RbCdIrH6 (F-43m, No. 216) / RPA@r²SCAN / formation energy: -0.02 eV/atom
PtPd2Cu (Cmmm, No. 65) / MS2 / formation energy: -0.10 eV/atom
CsSnH (P2_1/m, No. 11) / HSE06 hybrid DFT / formation energy: -0.22 eV/atom
LuCuGe (P63mc) / r²SCAN+SOC / formation energy: -0.72 eV/atom
Ca2MnO3 (Immm, No. 71) / DFT (PBEsol) / formation energy: -2.41 eV/atom
Zr2MoC2N (P-3m1, No. 164) / DFT (PBEsol) / formation energy: -0.99 eV/atom
Ag2ZnGeS2Se2 (Fmm2) / r²SCAN+rVV10 (remark: doubtful: it includes the strain energy of another functional's geometry) / formation energy: -0.41 eV/atom
NaHgBiBr3Cl3 (P1, No. 1) / DFT (PBEsol) / formation energy: -1.02 eV/atom
GeSiC3 (R-3m, No. 166) / r²SCAN+rVV10 / formation energy: 0.40 eV/atom
Zr2CrAu (Fm-3m) / MS-B86bl (remark: doubtful: a missing or small moment may come from starting with too little spin, or none) / formation energy: -0.14 eV/atom
NaCdP (P-6m2, No. 187) / WC / formation energy: -0.24 eV/atom
Sn3S2BrCl (Cm, No. 8) / PET-OMat-S (machine-learned potential) / formation energy: -0.70 eV/atom